Q: What does DFT-PBEsol give for WRuNi2 [I4/mmm]?
A: The formation energy is -0.03 eV per atom.

Task: estimate the PET-OMat-S (machine-learned potential) result for Mn4Fe7RhSi4 [P-43m].
Answer: formation energy -0.37 eV per atom

Q: What does optB86b-vdW give for ordered AlAs0.5Sb0.5 [I-42d]?
A: The formation energy is -0.31 eV per atom.

Task: estimate the SevenNet-0 (machine-learned potential) result for Co5Al [P-62m].
Answer: formation energy -0.18 eV per atom

Q: What does PET-OMat-S (machine-learned potential) give for SrScAgSSe2 [Cmcm]?
A: The formation energy is -1.43 eV per atom.

Q: What does optPBE-vdW give for Rh4Ni [I4/m] (remark: doubtful: it includes the strain energy of another functional's geometry)?
A: The formation energy is 0.03 eV per atom.

Task: estimate the DFT-PBEsol result for ordered In0.3Ga0.3Al0.4P0.6Sb0.4 [Cm].
Answer: formation energy -0.20 eV per atom

Q: What does DFT-r2SCAN give for HfFeRhAl [F-43m] (remark: doubtful: it includes the strain energy of another functional's geometry)?
A: The formation energy is -0.70 eV per atom.